* Cu2 K1 O2 [I41/amd, tetragonal]: r²SCAN formation energy -0.88 eV/atom
* Hg1 In1 K3 S3 Te1 [P21/c, monoclinic]: r²SCAN formation energy -1.03 eV/atom